Simulation summary

1. InGa2PAs2 in P3m1, Si substituting for Ga (next to 1 As and 3 P), 12.5% Si: HSEsol calculated gap between filled and empty levels 0.000 eV
2. LiAsSe2 in C2/m, substitutional Sn on the As site (SnAs), substitution level 1/8: DFT (PBEsol) calculated gap between filled and empty levels 0.000 eV
3. CaMg2Bi2 in P-3m1, In substituting for Mg, 1 in 12: DFT (PBEsol) calculated gap between filled and empty levels 0.000 eV
4. GaAlAsSb in P3m1, substitutional Si on the Ga site (SiGa), substitution level 1/9: PBE+D3 calculated gap between filled and empty levels 0.000 eV
5. Mo2SSe3 in P-6m2, I substituting for Se (site 1 of 3), 16.7% I: hybrid DFT (HSE06) calculated gap between filled and empty levels 0.000 eV
6. HfZr2S5Se in P3m1, substitutional As on the Se site (AsSe), substitution level 1/4: vdW-DF-C09 calculated gap between filled and empty levels 0.000 eV
7. gamma-Si3N4, neutral N vacancy defect (VN), 28-atom simulation cell: PBE0 calculated gap between filled and empty levels 0.000 eV
8. ZrSi5N8 in I-4, substitutional vanadium on the Si site (site 1 of 2), substitution level 1/10: hybrid DFT (HSE06) calculated gap between filled and empty levels 2.234 eV, largest spin moment on one atom 0.958 μB
9. Cu2H2OS in Pm, under +0.8% of biaxial strain in the (001) plane (on the ordered crystal's own axes): DFT (PBEsol) calculated gap between filled and empty levels 0.030 eV
10. Y2Se2HI in Pmm2, substitutional S on the Se site (SSe) (10-fold site), substitution level 1/8: DFT (PBEsol) calculated gap between filled and empty levels 0.135 eV
11. WMoS3Te in P3m1, substitutional Bi on the Te site (BiTe), substitution level 1/4: PBE+D3(BJ) calculated gap between filled and empty levels 0.000 eV
12. LiSbSe2 in P21/m, neutral native Sb interstitial (Sb_i), 32-atom simulation cell: DFT (PBE) calculated gap between filled and empty levels 0.000 eV